Simulation summary

Crystal	Space group	System	Method	Remark	Result
Zr4InN	P2/m, monoclinic	neutral vacant N site, simulation box of 24 atoms	HSE06	-	density of states within about 0.4 eV of the Fermi level 0.586 states/eV per atom
Cs5HF4	I4/m, tetragonal	neutral interstitial H, simulation box of 30 atoms	LDA	-	net spin moment of the cell 1 μB; largest spin moment on one atom 0.389 μB
SrPtGa	P6_3/mmc, hexagonal	Hg dopant on a Ga site, substituted fraction x = 1/8	LDA	-	density of states within about 0.4 eV of the Fermi level 0.538 states/eV per atom
Sr2ScO3F	P4/nmm, tetragonal	-	r2SCAN+D3(BJ)-ATM	-	hole mass (harmonic mean over directions) 1.717 m_e
CdMnBr4	R-3m, rhombohedral	neutral H interstitial, simulation box of 24 atoms	r2SCAN+rVV10	-	net spin moment of the cell 19 μB; largest spin moment on one atom 4.529 μB
Ti	P6/mmm, hexagonal	Ge at a substitutional site (14-fold site), substituted fraction x = 1/36	r2SCAN+D3(BJ)-ATM	-	substitution energy -1.10 eV
diamond cubic Sn	-	Ca at a substitutional site, substituted fraction x = 1/32	r2SCAN	-	substitution energy 0.96 eV
SnGe2Te3	Cm	Li substituting for Ge (site 4 of 4), 1 in 12	HSE06	doubtful: it includes the strain energy of another functional's geometry	substitution energy -1.57 eV
CaRh2Al2	P4/nmm, tetragonal	(100) surface, film thickness 6.4 Å	PET-MAD-S 1.6 (machine-learned potential)	-	surface energy 1.45 J/m²
Mg3Zn2In	P4/mmm, tetragonal	(110) surface, film thickness 9.2 Å	PBEsol+D3(BJ)	doubtful: it includes the strain energy of another functional's geometry	surface energy 1.17 J/m²
IrCo2NiGa4	R-3m, rhombohedral	(10-10) surface, film thickness 5.9 Å	r2SCAN	-	density of states within about 0.2 eV of the Fermi level 0.443 states/eV per atom; spin polarisation near the Fermi level 2.03 %; largest spin moment on one atom 1.827 μB
Rh4SiP	R-3m, rhombohedral	C dopant on a P site, substituted fraction x = 1/4	BEEF-vdW	-	density of states within about 0.4 eV of the Fermi level 0.559 states/eV per atom
Ga2Al3N2P3	P1, triclinic	neutral vacant Ga site (next to 3 N and 1 P), pure-element reservoirs, 30-atom supercell	r2SCAN+rVV10	-	defect formation energy 4.54 eV
W4Mo4Cr	Fmmm, orthorhombic	(110) surface, film thickness 8.0 Å	r2SCAN	-	mean distance to the nearest neighbour 2.530 Å; distance between the film's outermost nuclei 6.897 Å; shortest distance between two atoms 2.317 Å
Cu2Zn3	Fdd2, orthorhombic	(100) surface, film thickness 8.7 Å	BEEF-vdW	-	density of states within about 0.2 eV of the Fermi level 0.312 states/eV per atom
La8Sn5P	I-4, tetragonal	Pb dopant on a Sn site (site 1 of 2), substituted fraction x = 1/10	r2SCAN+SOC	-	density of states within about 0.4 eV of the Fermi level 0.666 states/eV per atom
In2B2PAs3	Cm, monoclinic	neutral As-on-B antisite (site 1 of 2), simulation box of 32 atoms	r2SCAN	-	mean outward shift of the defect site's first shell of neighbours 0.431 Å; largest shift of a host atom 1.084 Å
Mg2HgZnTe4	P3m1	-	DD-RSH-CAM	-	theoretical widest gap near the Fermi level 1.475 eV; theoretical gap between filled and empty levels 1.475 eV
Mg2AuSn	P4/mmm, tetragonal	(110) surface, film thickness 11.5 Å	r2SCAN	-	surface energy 0.74 J/m²
MgSc2N	P6_3/mmc, hexagonal	(10-10) surface, film thickness 8.3 Å	r2SCAN	-	work function 3.11 eV
Sc4SbBi3	P2/c, monoclinic	(110) surface, film thickness 10.6 Å	HSE06	doubtful: it includes the strain energy of another functional's geometry	surface energy 0.78 J/m²
MgVO2	I4_1/amd, tetragonal	Sr dopant on a Mg site, substituted fraction x = 1/8	LAK	-	net spin moment of the cell 0.001 μB; largest spin moment on one atom 2.554 μB
CaCu4P2	P4_2/mnm, tetragonal	-	PBEsol	-	volume 13.8 Å³ per atom
In7P6As	P1	Sn substituting for P (site 1 of 3), 1 in 18	HSE06	doubtful: the run may have ended in a false, metastable or unconverged electronic or spin state	theoretical gap between filled and empty levels 0.000 eV
CuGePSe	R3m, rhombohedral	neutral vacant Ge site, simulation box of 28 atoms	HSEsol	-	density of states within about 0.4 eV of the Fermi level 0.317 states/eV per atom
Nb4Cu3	Cmmm, orthorhombic	Pt dopant on a Cu site, substituted fraction x = 1/12	HSE06	-	density of states within about 0.4 eV of the Fermi level 0.692 states/eV per atom
IrZn15	P-6m2, hexagonal	Ag dopant on a Zn site (site 1 of 5), substituted fraction x = 1/45	r2SCAN+SOC	doubtful: it includes the strain energy of another functional's geometry	substitution energy -0.04 eV
L12 VCo3	-	Ge dopant on a vanadium site, substituted fraction x = 1/8	PBEsol	-	substitution energy 0.27 eV
CaCu2GaGe	Imm2, orthorhombic	(100) surface, film thickness 12.0 Å	MACE-MPA-0 (machine-learned potential)	-	surface energy 0.88 J/m²
Rb2TiF5	P4/mmm	-	PBEsol+DMFT	-	largest lasting moment of a d shell in the paramagnet 0.978 μB; largest instantaneous moment of a d shell 1.224 μB
NaZr2AsTe2	R-3m, rhombohedral	Ta dopant on a Zr site, substituted fraction x = 1/8	r2SCAN+SOC	-	substitution energy 2.26 eV
NbRhNi	Amm2, orthorhombic	(010) surface, film thickness 7.2 Å	PBEsol	-	surface energy 2.82 J/m²